Calculated properties

[DFT (PBEsol)] Ga2AlN2P (Imm2), (010) biaxial strain, ε = -0.5% (remark: doubtful: the gap is so narrow that the bands may be crossed or inverted): theoretical smallest valence-to-conduction band gap at the same k-point = 0.186 eV
[r2SCAN meta-GGA] Hf4ZrAg5 (P4/mmm): E_form = 0.09 eV per atom
[LAK] sodium antimonate (Cmcm), under uniaxial strain of +1% in the [010] direction (remark: doubtful): directionally averaged hole effective mass (harmonic mean) = 1.484 mₑ
[HSE06 hybrid DFT] V2GaS4 (I41/amd), under uniaxial strain of +2% in the [110] direction (remark: doubtful: the run may have ended in a false, metastable or unconverged electronic or spin state): theoretical Eg = 0.00 eV